compound & case & functional & remark & activation barrier for capture of a hole at charge -3, Marcus model [eV] \\
\hline
monoclinic hafnium oxide & rhodium at the hafnium position (Rh$_{\mathrm{Hf}}$), spin state with total moment 1 μB for defect charge -2 and 0 μB for defect charge -3, metastable form of the defect at charge -2 & r2SCAN meta-GGA & the host also self-traps holes; such barriers missed their lab check, and real ones can be far lower & 1.75 \\